Simulation summary

substitutional copper (Cu_Ga) with additional hydrogen near the a-SiO2/a-InGaZnO4 heterointerface, 2.8 Å from interface 1 on the amorphous InGaZnO4 side
functional: HSE06
remark: one site in one model; a broken-symmetry spin state; not checked against measurements
binding energy relative to interstitial H 6.0 Å into amorphous InGaZnO4, bound positive, Fermi level at the amorphous InGaZnO4 valence band edge: -0.36 eV